Calculated properties

HSE06 hybrid DFT run on MnCr₂ in Cmcm, +1.6% biaxial strain in the (010) plane, other dimensions held finished: density of states within about 0.2 eV of the Fermi level = 0.694 states/eV per atom, energy relative to the unstrained cell = 11.72 meV/atom, mean in-plane stress, positive in tension = 10.38 GPa
r2SCAN meta-GGA run on InAu in P6₃/mmc finished: lowest optical phonon at the zone centre (negative if imaginary) = 55.36 cm⁻¹
MS0 run on Zr2Si in I4/mcm finished: theoretical band gap = 0.0 eV [experimental value: band gap = 0 eV (tetragonal, metallic, no gap)]
SevenNet-l3i5 (machine-learned potential) run on PtRu₃La₂ in R3̄m finished: volume = 20 Å³ per atom
B3PW91 run on TiMgK₂Te₄ in I4̄2m finished: volume = 35 Å³ per atom
WC run on Ga2AlP3 in I-4m2, -0.75% biaxial strain in the (001) plane finished: theoretical band gap = 1.4 eV
DFT (PBEsol) run on LiAsN₂ in I4̄2d finished: theoretical smallest direct gap = 3.466 eV
HSE06 hybrid DFT run on CuSnSb in P3m1 (remark: doubtful: it relaxed to a cell whose proportions differ from the given one's by over 8%; without LO-TO splitting) finished: highest zone-center phonon frequency = 186 cm⁻¹
HSE06+D3(BJ) run on ordered MoS₁.₂₅Se₀.₇₅ in Cm finished: theoretical smallest direct gap = 1.782 eV
LDA+SOC run on ordered LuTe₀.₅S₀.₅ in R3̄m finished: density of states within about 0.2 eV of the Fermi level = 0.368 states/eV per atom, mean Fermi velocity = 3.569 10⁵ m/s
DFT (PBEsol) run on TiSiTa₂C₄ in P2/m finished: lowest optical phonon at the zone centre (negative if imaginary) = 99.85 cm⁻¹, electron-phonon coupling constant λ = 0.561, electrons' mean free path at 300 K = 5.359 nm
r2SCAN meta-GGA run on Ba3SrN4Br2 in P1 (remark: without LO-TO splitting) finished: highest zone-center phonon frequency = 1278 cm⁻¹